Formula & Space group & Theory & Result \\
\hline
TaSbO4 & Pna21 & r2SCAN & electron occupation of the 5d subshell per tantalum atom 2.3; band center ε_5d − E_VBM of occupied Ta states -4.05 eV; electron occupation of the 5s subshell per antimony atom 1.6; band center ε_5s − E_VBM of occupied Sb states -5.83 eV; electron occupation of the 5p subshell per antimony atom 1.4; band center ε_5p − E_VBM of occupied Sb states -3.68 eV \\
Ru2BrCl5 & Pmmn & r²SCAN+rVV10 & electron occupation of the 4d subshell per ruthenium atom 6.7; occupied Ru 4d band centre relative to E_F -2.58 eV; electron occupation of the 4p subshell per bromine atom 5.1; occupied Br 4p band centre relative to E_F -3.23 eV; electron occupation of the 3p subshell per chlorine atom 5.2; occupied Cl 3p band centre relative to E_F -3.82 eV \\